compound & system & functional & remark & result \\
\hline
clean AlN(10-10) & reaction N2H4(g) → NH2* + NH2* (dissociative adsorption; NH2 goes to the Al atom and NH2 to the N atom) at two top atoms that face each other across a trough (bare Al and bare N), 1.23 nm² cell & rev-vdW-DF2//r2SCAN+rVV10 & not checked against measurements & reactant adsorption energy (negative if bound) -2.62 eV; product energy relative to the isolated reactants -2.20 eV \\
hydroxylated α-cristobalite SiO$_{2}$(101) (single silanols, 4.9 OH/nm²) & reaction O-Ti(C5Me5)(OMe)2* + H2O → O-Ti(C5Me5)(OH)(OMe)* + MeOH (co-reactant's ligand exchange; following O-H* + Ti(C5Me5)(OMe)3 → O-Ti(C5Me5)(OMe)2* + MeOH; the grafted Ti is bonded to one O of the surface), lateral cell size 1.63 nm² & HSE06-D3(BJ)//r2SCAN+rVV10 with a ωB97M-V cluster correction & not checked against measurements & reactant adsorption energy (negative if bound) -0.69 eV; ΔE$_{rxn}$ (separated reactants → separated products) 0.12 eV; energy of the adsorbed products relative to the separated reactants, prior to desorption 0.04 eV; energy cost of releasing the product molecule from the surface into the gas phase 0.08 eV \\
β-Si3N4(0001) with 6.0 Cl and 6.0 NH per nm² & etch step (*N)SiCl3 + HF(g) → *NH + SiCl3F(g) (HF breaking the last Si-N back bond; once the site has reacted with 2 HCl), 1.50 nm² cell & rev-vdW-DF2//r2SCAN+rVV10 & not checked against measurements; includes the strain of a crowded layer & reactant adsorption energy (negative if bound) -0.24 eV; ΔE (separated reactants → separated products) -1.43 eV; ΔE (separated reactants → adsorbed products) -1.91 eV; energy required to desorb the volatile reaction product 0.48 eV \\
zinc-blende ZnS(110), with one H2S for each top Zn, a third of them split into SH and H & reaction S-H* + TiCl4 → S-TiCl3* + HCl (first ligand exchange), 1.22 nm² cell & rev-vdW-DF2//r2SCAN+rVV10 & not checked against measurements; the reference surface relaxed to a lower form & adsorption energy before reaction (negative if bound) -0.53 eV; ΔE$_{rxn}$ from the separated reactants to the separated products 0.18 eV; reaction energy from separated reactants to separated products, best site found -0.04 eV; ΔE$_{rxn}$ from the separated reactants to the adsorbed products, prior to desorption -0.15 eV; E$_{des}$ (product) 0.33 eV \\
chlorinated (110) surface of rutile TiO$_{2}$ bearing 2.6 Cl/nm² at terminal sites and 2.6 Cl/nm² at bridging sites & etch step *TiCl + HF(g) → *TiCl-F + H (on 1 O) (HF splitting its H-F bond), A = 1.15 nm² per surface cell & ωB97M-V//r2SCAN+rVV10 & not checked against measurements; includes the strain of a crowded layer; sensitive to the slab's thickness & adsorption energy before reaction (negative if bound) -0.90 eV \\
pristine InP(110) & reaction Si2H6(g) → SiH3* + SiH3* (dissociative adsorption; SiH3 goes to the In atom and SiH3 to the P atom) at two top atoms that face each other across a trough (bare In and bare P), lateral cell size 1.47 nm² & r2SCAN+rVV10 & not checked against measurements & reactant adsorption energy (negative if bound) -0.63 eV; product energy relative to the isolated reactants -0.64 eV \\
In$_{2}$O$_{3}$(111) (bixbyite, Ia-3, clean surface) & etch step F2(g) → F (on 1 In and 1 O) + F (on 2 In), with the surface's In-O parted (F2 breaking its F-F bond), 1.78 nm² slab model & RPBE//r2SCAN+rVV10 & not checked against measurements & reactant adsorption energy (negative if bound) -0.19 eV; ΔE (separated reactants → product) -2.19 eV; E$_{product}$,min − E$_{reactants}$ for the same dissociation, product bonding not necessarily as written -2.45 eV \\
hydroxylated monoclinic-phase HfO$_{2}$ (-111), OH site density 2.3 per nm² terminal plus 2.3 per nm² bridging & reaction O-H* + V(NMe2)4 → O-V(NMe2)3* + HNMe2 (first ligand exchange), lateral cell area of 1.31 nm² & r2SCAN+rVV10 & not checked against measurements & adsorption energy before reaction (negative if bound) -1.48 eV; ΔE$_{rxn}$ from the separated reactants to the separated products -1.49 eV; reaction energy from separated reactants to separated products, best site found -2.66 eV; ΔE$_{rxn}$ from the separated reactants to the adsorbed products, prior to desorption -2.14 eV; E$_{des}$ (product) 0.65 eV \\